Formula, Space group, Case, Functional, Minimum C–O interatomic distance in charge state +2 [Å], "Distance of the C atom from the lattice site, charge +2 [Å]", Minimum C–O interatomic distance in charge state +1 [Å], "Distance of the C atom from the lattice site, charge +1 [Å]", Minimum C–O interatomic distance in charge state 0 [Å], "Distance of the C atom from the lattice site, charge 0 [Å]"
triclinic ordered Hf0.5Zr0.5O2, "P-1, no. 2", "C_O defect, an ordered alloy, on the 2i site with 1 Hf + 2 Zr + 1 O neighbours at a mean 2.20 Å", HSE, 1.44, 1.27, 1.40, 0.97, 1.53, 0.92